Calculations on the vanadium interstitial in diamond (carbon) (in the lowest-energy configuration along its migration path) with hybrid DFT (HSE06) (remark: the same calculation in r2SCAN missed its lab check) yield an algebraically smallest eigenvalue of Pij, the elastic dipole tensor, in the +1 charge state with EF at the valence-band edge (positive if the crystal expands) of 21.3 eV, an elastic dipole P_mid (intermediate eigenvalue, positive for outward expansion of the crystal), charge +1, EF = VBM of 21.3 eV and an elastic dipole tensor, max. principal value (q = +1, EF at VBM, > 0 for expansion) of 115.2 eV.
With DFT (PBEsol), we obtain for the vacancy–W complex (V_Co–W_Co) in alpha-cobalt (in the lowest-energy configuration along its migration path) (remark: the same calculation in RPBE missed its lab check) a minimum principal component of the elastic dipole tensor (positive = expansive) of -0.3 eV, a second-largest principal component of the elastic dipole tensor (positive if the defect expands the lattice) of 0.4 eV and a highest principal component of the elastic dipole tensor, P_max (positive for expansion of the host) of 0.7 eV.
Calculations on the P–Cl complex (P_Si–Cl_C) in 4H-silicon carbide (global-minimum configuration found for each charge state) with hybrid DFT (HSE06) (remark: not checked against measurements) yield an algebraically smallest eigenvalue of Pij, the elastic dipole tensor, in the 0 charge state (positive if the crystal expands) of 12.6 eV, an intermediate eigenvalue of the elastic dipole tensor in charge state 0 (positive for lattice expansion) of 18.0 eV and a largest principal value of the elastic dipole tensor in charge state 0 (positive for lattice expansion) of 22.5 eV.
With hybrid DFT (HSE06), we obtain for the vacancy–Be complex (V_Ca–Be_Ca) in cubic calcium fluoride (in the lowest-energy configuration along its migration path) (remark: not checked against measurements) an algebraically smallest eigenvalue of Pij, the elastic dipole tensor, in the -2 charge state with EF at the valence-band edge (positive if the crystal expands) of 6.9 eV, an elastic dipole P_mid (intermediate eigenvalue, positive for outward expansion of the crystal), charge -2, EF = VBM of 8.7 eV and an elastic dipole tensor, max. principal value (q = -2, EF at VBM, > 0 for expansion) of 13.0 eV.
Calculations on the vacancy–N complex (V_Sc–N_O) in bixbyite scandium oxide (global-minimum configuration found for each charge state) with DD-r²SCAN (remark: the supercell may bias an open shell's anisotropy; not checked against measurements) yield an algebraically smallest eigenvalue of Pij, the elastic dipole tensor, in the +1 charge state with EF at the valence-band edge (positive if the crystal expands) of -3.7 eV, an elastic dipole P_mid (intermediate eigenvalue, positive for outward expansion of the crystal), charge +1, EF = VBM of 2.1 eV and an elastic dipole tensor, max. principal value (q = +1, EF at VBM, > 0 for expansion) of 3.3 eV.
Calculations on the Y–La complex (Y_Zr–La_Zr) in HZO (HfZrO4) in No. 7 (alloy with ordered site occupancies, energetically preferred defect structure taken separately for each charge) with DD-r²SCAN (remark: not checked against measurements) yield an algebraically smallest eigenvalue of Pij, the elastic dipole tensor, in the 0 charge state (positive if the crystal expands) of 14.6 eV, an intermediate eigenvalue of the elastic dipole tensor in charge state 0 (positive for lattice expansion) of 31.3 eV and a largest principal value of the elastic dipole tensor in charge state 0 (positive for lattice expansion) of 38.3 eV.
With hybrid DFT (HSE06), we obtain for the Zn–Zn complex (Zn_Al–Zn_Al) in wurtzite aluminum nitride (global-minimum configuration found for each charge state) (remark: the spin is unsure; not checked against measurements) an algebraically smallest eigenvalue of Pij, the elastic dipole tensor, in the +1 charge state with EF at the valence-band edge (positive if the crystal expands) of 5.7 eV, an elastic dipole P_mid (intermediate eigenvalue, positive for outward expansion of the crystal), charge +1, EF = VBM of 11.8 eV and an elastic dipole tensor, max. principal value (q = +1, EF at VBM, > 0 for expansion) of 14.3 eV.
Calculations on the O–Al complex (O_N–Al_Si) in sinoite (disilicon dinitride oxide) (global-minimum configuration found for each charge state) with hybrid DFT (HSE06) (remark: not checked against measurements) yield an algebraically smallest eigenvalue of Pij, the elastic dipole tensor, in the 0 charge state (positive if the crystal expands) of 0.4 eV, an intermediate eigenvalue of the elastic dipole tensor in charge state 0 (positive for lattice expansion) of 2.9 eV and a largest principal value of the elastic dipole tensor in charge state 0 (positive for lattice expansion) of 5.6 eV.
Calculations on the H–Y complex (H_i–Y_Hf) in monoclinic hafnium oxide (global-minimum configuration found for each charge state) with DD-r²SCAN (remark: the supercell may bias an open shell's anisotropy; not checked against measurements) yield an algebraically smallest eigenvalue of Pij, the elastic dipole tensor, in the +1 charge state with EF at the valence-band edge (positive if the crystal expands) of 5.7 eV, an elastic dipole P_mid (intermediate eigenvalue, positive for outward expansion of the crystal), charge +1, EF = VBM of 11.4 eV and an elastic dipole tensor, max. principal value (q = +1, EF at VBM, > 0 for expansion) of 14.8 eV.
With DFT (r2SCAN), we obtain for the Si–Li complex (Si_Ga–Li_Ga) in monoclinic gallium oxide (global-minimum configuration found for each charge state) (remark: the supercell may bias an open shell's anisotropy; not checked against measurements) an algebraically smallest eigenvalue of Pij, the elastic dipole tensor, in the 0 charge state (positive if the crystal expands) of -7.4 eV, an intermediate eigenvalue of the elastic dipole tensor in charge state 0 (positive for lattice expansion) of -4.2 eV and a largest principal value of the elastic dipole tensor in charge state 0 (positive for lattice expansion) of -1.7 eV.
Calculations on Bi on Si's site next to C on Si's site in diamond cubic Si in Fd-3m (in its lowest form at each charge) with hybrid DFT (HSE06) yield an algebraically smallest eigenvalue of Pij, the elastic dipole tensor, in the -1 charge state with EF at the valence-band edge (positive if the crystal expands) of -10.2 eV, an elastic dipole P_mid (intermediate eigenvalue, positive for outward expansion of the crystal), charge -1, EF = VBM of -10.2 eV and an elastic dipole tensor, max. principal value (q = -1, EF at VBM, > 0 for expansion) of 7.8 eV.
With DD-r²SCAN, we obtain for N on O's site next to P on Si's site in HfSiO4 in I41/amd (in its lowest form at each charge) (remark: not checked against measurements) an algebraically smallest eigenvalue of Pij, the elastic dipole tensor, in the 0 charge state (positive if the crystal expands) of -4.3 eV, an intermediate eigenvalue of the elastic dipole tensor in charge state 0 (positive for lattice expansion) of 0.1 eV and a largest principal value of the elastic dipole tensor in charge state 0 (positive for lattice expansion) of 0.3 eV.
Calculations on the B interstitial (B_i) in sphalerite (zinc sulfide) (in the lowest-energy configuration along its migration path) with DFT (PBEsol) (remark: a rival form or path lies close; not checked against measurements) yield an algebraically smallest eigenvalue of Pij, the elastic dipole tensor, in the +3 charge state with EF at the valence-band edge (positive if the crystal expands) of 18.3 eV, an elastic dipole P_mid (intermediate eigenvalue, positive for outward expansion of the crystal), charge +3, EF = VBM of 18.3 eV and an elastic dipole tensor, max. principal value (q = +3, EF at VBM, > 0 for expansion) of 20.7 eV.
Calculations on the He interstitial (He_i) in bcc tantalum (in the lowest-energy configuration along its migration path) with DFT (PBEsol) (remark: this method missed its lab check) yield a minimum principal component of the elastic dipole tensor (positive = expansive) of 6.7 eV, a second-largest principal component of the elastic dipole tensor (positive if the defect expands the lattice) of 6.7 eV and a highest principal component of the elastic dipole tensor, P_max (positive for expansion of the host) of 8.0 eV.
Calculations on the Si–Nb complex (Si_Zr–Nb_Zr) in baddeleyite (zirconia) (global-minimum configuration found for each charge state) with DD-r²SCAN (remark: the supercell may bias an open shell's anisotropy; not checked against measurements) yield an algebraically smallest eigenvalue of Pij, the elastic dipole tensor, in the -1 charge state with EF at the valence-band edge (positive if the crystal expands) of -16.1 eV, an elastic dipole P_mid (intermediate eigenvalue, positive for outward expansion of the crystal), charge -1, EF = VBM of 5.3 eV and an elastic dipole tensor, max. principal value (q = -1, EF at VBM, > 0 for expansion) of 9.9 eV.
Calculations on Fe substituting for Ga (Fe_Ga) in ZB gallium arsenide (global-minimum configuration found for each charge state) with DFT (r2SCAN) yield an algebraically smallest eigenvalue of Pij, the elastic dipole tensor, in the -1 charge state with EF at the valence-band edge (positive if the crystal expands) of -0.9 eV, an elastic dipole P_mid (intermediate eigenvalue, positive for outward expansion of the crystal), charge -1, EF = VBM of -0.9 eV and an elastic dipole tensor, max. principal value (q = -1, EF at VBM, > 0 for expansion) of 0.2 eV.
Calculations on Al on Si's site next to C on N's site in beta-Si3N4 in P63/m (in its lowest form at each charge) with DFT (r2SCAN) (remark: the pair may not be bound; the supercell may bias an open shell's anisotropy; not checked against measurements) yield an algebraically smallest eigenvalue of Pij, the elastic dipole tensor, in the -1 charge state with EF at the valence-band edge (positive if the crystal expands) of 10.8 eV, an elastic dipole P_mid (intermediate eigenvalue, positive for outward expansion of the crystal), charge -1, EF = VBM of 12.6 eV and an elastic dipole tensor, max. principal value (q = -1, EF at VBM, > 0 for expansion) of 17.2 eV.
Calculations on Mg on Si's site next to S on O's site in alpha-quartz SiO2 in P3221 (in its lowest form at each charge) with hybrid DFT (HSE06) (remark: not checked against measurements) yield an algebraically smallest eigenvalue of Pij, the elastic dipole tensor, in the -2 charge state with EF at the valence-band edge (positive if the crystal expands) of 2.4 eV, an elastic dipole P_mid (intermediate eigenvalue, positive for outward expansion of the crystal), charge -2, EF = VBM of 5.4 eV and an elastic dipole tensor, max. principal value (q = -2, EF at VBM, > 0 for expansion) of 14.2 eV.
With DD-r²SCAN, we obtain for the Li–B complex (Li_Mg–B_Mg) in B1 magnesium oxide (global-minimum configuration found for each charge state) (remark: the supercell may bias an open shell's anisotropy; not checked against measurements) an algebraically smallest eigenvalue of Pij, the elastic dipole tensor, in the +1 charge state with EF at the valence-band edge (positive if the crystal expands) of -1.1 eV, an elastic dipole P_mid (intermediate eigenvalue, positive for outward expansion of the crystal), charge +1, EF = VBM of -0.1 eV and an elastic dipole tensor, max. principal value (q = +1, EF at VBM, > 0 for expansion) of 7.2 eV.
Calculations on F substituting for Te (F_Te) in zinc-blende cadmium telluride (global-minimum configuration found for each charge state) with DFT (r2SCAN) (remark: not checked against measurements) yield an algebraically smallest eigenvalue of Pij, the elastic dipole tensor, in the +1 charge state with EF at the valence-band edge (positive if the crystal expands) of -1.8 eV, an elastic dipole P_mid (intermediate eigenvalue, positive for outward expansion of the crystal), charge +1, EF = VBM of 2.2 eV and an elastic dipole tensor, max. principal value (q = +1, EF at VBM, > 0 for expansion) of 3.0 eV.
With DD-r²SCAN, we obtain for the vacancy–Cd complex (V_N–Cd_Ga) in wurtzite gallium nitride (global-minimum configuration found for each charge state) (remark: not checked against measurements) an algebraically smallest eigenvalue of Pij, the elastic dipole tensor, in the +2 charge state with EF at the valence-band edge (positive if the crystal expands) of 14.6 eV, an elastic dipole P_mid (intermediate eigenvalue, positive for outward expansion of the crystal), charge +2, EF = VBM of 19.7 eV and an elastic dipole tensor, max. principal value (q = +2, EF at VBM, > 0 for expansion) of 23.3 eV.
With DD-r²SCAN, we obtain for Au substituting for Ga (Au_Ga) in zinc-blende gallium phosphide (global-minimum configuration found for each charge state) (remark: the spin is unsure; not checked against measurements) an algebraically smallest eigenvalue of Pij, the elastic dipole tensor, in the 0 charge state (positive if the crystal expands) of -1.3 eV, an intermediate eigenvalue of the elastic dipole tensor in charge state 0 (positive for lattice expansion) of -0.6 eV and a largest principal value of the elastic dipole tensor in charge state 0 (positive for lattice expansion) of 6.5 eV.
With DD-r²SCAN, we obtain for Zn on Sn's site next to interstitial H in rutile SnO2 in P42/mnm (in its lowest form at each charge) (remark: the supercell may bias an open shell's anisotropy; not checked against measurements) an algebraically smallest eigenvalue of Pij, the elastic dipole tensor, in the 0 charge state (positive if the crystal expands) of -2.6 eV, an intermediate eigenvalue of the elastic dipole tensor in charge state 0 (positive for lattice expansion) of 2.9 eV and a largest principal value of the elastic dipole tensor in charge state 0 (positive for lattice expansion) of 13.6 eV.
With hybrid DFT (HSE06), we obtain for N on Ge's site next to Sb on Ge's site in diamond-cubic Ge in Fd-3m (in its lowest form at each charge) an algebraically smallest eigenvalue of Pij, the elastic dipole tensor, in the 0 charge state (positive if the crystal expands) of -11.8 eV, an intermediate eigenvalue of the elastic dipole tensor in charge state 0 (positive for lattice expansion) of -11.8 eV and a largest principal value of the elastic dipole tensor in charge state 0 (positive for lattice expansion) of 7.7 eV.
Calculations on the vacancy–Si complex (V_O–Si_Al) in rhombohedral perovskite lanthanum aluminate (global-minimum configuration found for each charge state) with DFT (r2SCAN) (remark: rough, as the host's stress is far from linear; not checked against measurements) yield an algebraically smallest eigenvalue of Pij, the elastic dipole tensor, in the +1 charge state with EF at the valence-band edge (positive if the crystal expands) of -8.7 eV, an elastic dipole P_mid (intermediate eigenvalue, positive for outward expansion of the crystal), charge +1, EF = VBM of -4.8 eV and an elastic dipole tensor, max. principal value (q = +1, EF at VBM, > 0 for expansion) of -4.4 eV.
With DFT (PBEsol), we obtain for the vacancy–Zn complex (V_Au–Zn_Au) in face-centered cubic gold (in the lowest-energy configuration along its migration path) (remark: a rival form or path lies close; this method missed its lab check) a minimum principal component of the elastic dipole tensor (positive = expansive) of -10.8 eV, a second-largest principal component of the elastic dipole tensor (positive if the defect expands the lattice) of -10.6 eV and a highest principal component of the elastic dipole tensor, P_max (positive for expansion of the host) of -10.6 eV.
Calculations on the H–Ca complex (H_i–Ca_Y) in bixbyite yttrium oxide (global-minimum configuration found for each charge state) with hybrid DFT (HSE06) (remark: not checked against measurements) yield an algebraically smallest eigenvalue of Pij, the elastic dipole tensor, in the 0 charge state (positive if the crystal expands) of 2.1 eV, an intermediate eigenvalue of the elastic dipole tensor in charge state 0 (positive for lattice expansion) of 3.8 eV and a largest principal value of the elastic dipole tensor in charge state 0 (positive for lattice expansion) of 6.4 eV.
With DFT (PBEsol), we obtain for the W interstitial (W_i) in rutile germanium dioxide (in the lowest-energy configuration along its migration path) (remark: a rival form or path lies close; the supercell may bias an open shell's anisotropy; not checked against measurements) an algebraically smallest eigenvalue of Pij, the elastic dipole tensor, in the +3 charge state with EF at the valence-band edge (positive if the crystal expands) of 37.1 eV, an elastic dipole P_mid (intermediate eigenvalue, positive for outward expansion of the crystal), charge +3, EF = VBM of 45.7 eV and an elastic dipole tensor, max. principal value (q = +3, EF at VBM, > 0 for expansion) of 54.6 eV.
Calculations on the vacancy–Zn complex (V_Sb–Zn_Ga) in zinc-blende gallium antimonide in No. 216 (global-minimum configuration found for each charge state) with hybrid DFT (HSE06) (remark: not checked against measurements) yield an algebraically smallest eigenvalue of Pij, the elastic dipole tensor, in the +2 charge state with EF at the valence-band edge (positive if the crystal expands) of 7.5 eV, an elastic dipole P_mid (intermediate eigenvalue, positive for outward expansion of the crystal), charge +2, EF = VBM of 10.2 eV and an elastic dipole tensor, max. principal value (q = +2, EF at VBM, > 0 for expansion) of 10.2 eV.
With hybrid DFT (HSE06), we obtain for Mn substituting for B (Mn_B) in cubic boron arsenide in No. 216 (global-minimum configuration found for each charge state) (remark: not checked against measurements) an algebraically smallest eigenvalue of Pij, the elastic dipole tensor, in the 0 charge state (positive if the crystal expands) of 8.4 eV, an intermediate eigenvalue of the elastic dipole tensor in charge state 0 (positive for lattice expansion) of 18.9 eV and a largest principal value of the elastic dipole tensor in charge state 0 (positive for lattice expansion) of 19.1 eV.
Calculations on the N–Hf complex (N_O–Hf_In) in bixbyite indium oxide in No. 206 (global-minimum configuration found for each charge state) with hybrid DFT (HSE06) (remark: the pair may not be bound; not checked against measurements) yield an algebraically smallest eigenvalue of Pij, the elastic dipole tensor, in the +2 charge state with EF at the valence-band edge (positive if the crystal expands) of -0.3 eV, an elastic dipole P_mid (intermediate eigenvalue, positive for outward expansion of the crystal), charge +2, EF = VBM of 4.1 eV and an elastic dipole tensor, max. principal value (q = +2, EF at VBM, > 0 for expansion) of 8.3 eV.
With hybrid DFT (HSE06), we obtain for vanadium (V, which isn't a vacancy) on Zn's site in wurtzite ZnO in P63mc (in its lowest form at each charge) (remark: not checked against measurements) an algebraically smallest eigenvalue of Pij, the elastic dipole tensor, in the +1 charge state with EF at the valence-band edge (positive if the crystal expands) of 1.1 eV, an elastic dipole P_mid (intermediate eigenvalue, positive for outward expansion of the crystal), charge +1, EF = VBM of 3.0 eV and an elastic dipole tensor, max. principal value (q = +1, EF at VBM, > 0 for expansion) of 3.0 eV.